Simulation summary

We ran r²SCAN on interstitial Ru in amorphous Si₂N₂O (charge state q = +1, lowest-energy site per supercell, averaged over supercells) (remark: this method missed its lab check; a learned potential made the glass; the guest binds to a flaw of the glass in some cells) and found that its distance from Ru to its nearest atom is 2.02 Å. When Ru on Rh's site at the 1/2⟨110⟩ 60° dislocation in Rh in Fm-3m (Burgers vector 1/2⟨110⟩, line along ⟨110⟩, glide plane (111), one defect per 8.0 Å of line) is calculated with GGA-PBEsol, the distance from Ru to its nearest atom (in the bulk) is 2.65 Å and the Löwdin charge of Ru (in the bulk) is 0.19 e. We ran r²SCAN on interstitial Ru in amorphous MgSiO₃ (charge state q = -1, lowest-energy site per supercell, averaged over supercells) (remark: this method missed its lab check; a learned potential made the glass) and found that its distance from Ru to its nearest atom is 1.93 Å. We ran r²SCAN on an extra Ru atom in amorphous Y2Si2O7 (charge +2, mean over cells' lowest sites) (remark: this method missed its lab check; a learned potential made the glass) and found that its distance from Ru to its nearest atom is 1.98 Å. When a single Ru impurity in carbon-doped silicon oxide (SiCOH) with 25% CH₂ bridging (charge state q = +3, lowest-energy site per supercell, averaged over supercells) is calculated with r²SCAN (remark: this method missed its lab check; the glass is a bond-switching model; an electronic state is unsure), the distance from Ru to its nearest atom is 1.99 Å. We ran r²SCAN on interstitial Ru in amorphous Ta₂O₅ (charge state q = +1, lowest-energy site per supercell, averaged over supercells) (remark: this method missed its lab check; a learned potential made the glass) and found that its distance from Ru to its nearest atom is 2.01 Å. When Ru on W's site at the 1/2⟨111⟩ edge dislocation in W in Im-3m (Burgers vector 1/2⟨111⟩, line along ⟨112⟩, glide plane (110), one defect per 7.7 Å of line) is calculated with GGA-PBEsol, the distance from Ru to its nearest atom (at the core) is 2.47 Å, the Löwdin charge of Ru (at the core) is 0.15 e, the distance of its best site from the core's centre is 1.0 Å and the excess Voronoi volume of its best site in the clean core is -2.8 %. When ruthenium replacing copper at the 60-degree (1/2)⟨110⟩ dislocation in copper in #225 (b = 1/2⟨110⟩, line direction ⟨110⟩, slip plane (111), defect spacing of 7.6 Å along the line) is calculated with GGA-PBEsol, the distance from Ru to its nearest atom (in the bulk) is 2.54 Å and the Löwdin charge of Ru (in the bulk) is -0.52 e. When interstitial Ru in amorphous Si₄O₅N₂ (charge state q = +1, lowest-energy site per supercell, averaged over supercells) is calculated with r²SCAN (remark: this method missed its lab check; a learned potential made the glass), the distance from Ru to its nearest atom is 2.02 Å. We ran r²SCAN on interstitial Ru in amorphous HfSiO₄ (charge state q = +3, lowest-energy site per supercell, averaged over supercells) (remark: this method missed its lab check; a learned potential made the glass) and found that its distance from Ru to its nearest atom is 1.93 Å. When interstitial Ru in amorphous Zn₂SiO₄ (charge state q = 0, lowest-energy site per supercell, averaged over supercells) is calculated with r²SCAN (remark: this method missed its lab check; a learned potential made the glass), the distance from Ru to its nearest atom is 2.06 Å. We ran r²SCAN on interstitial Ru in amorphous LaAlO₃ (charge state q = +1, lowest-energy site per supercell, averaged over supercells) (remark: this method missed its lab check; a learned potential made the glass) and found that its distance from Ru to its nearest atom is 2.04 Å. When interstitial Ru in amorphous Hf₂Si₂O₅N₂ (charge state q = 0, lowest-energy site per supercell, averaged over supercells) is calculated with r²SCAN (remark: this method missed its lab check; a learned potential made the glass), the distance from Ru to its nearest atom is 2.09 Å. We ran r²SCAN on an extra Ru atom in amorphous SiBCN with 8% H (charge 0, mean over cells' lowest sites) (remark: this method missed its lab check; the glass is a bond-switching model; the guest binds to a flaw of the glass in some cells) and found that its distance from Ru to its nearest atom is 2.02 Å. When ruthenium replacing molybdenum at the pure screw (1/2)⟨111⟩ dislocation in molybdenum in #229 (b = 1/2⟨111⟩, line direction ⟨111⟩, defect spacing of 8.1 Å along the line) is calculated with GGA-PBEsol, the distance from Ru to its nearest atom (at the core) is 2.63 Å, the Löwdin charge of Ru (at the core) is 0.11 e, the distance of its best site from the core's centre is 1.6 Å and the excess Voronoi volume of its best site in the clean core is 3.3 %. When a single extra Ru atom in B- and P-containing silicate glass (BPSG) with 3 B and 2 P per 14 Si (charge state q = -1, lowest-energy site per supercell, averaged over supercells) is calculated with r²SCAN (remark: this method missed its lab check; the glass is a bond-switching model), the distance from Ru to its nearest atom is 1.98 Å.